Computed values

crystal & space group & case & method & remark & Fermi-surface average of v$_F$ [10⁵ m/s] \\
\hline
Pt2Si & Immm & on the lattice of Cu2Si & DFT (PBEsol) & doubtful & 5.522 \\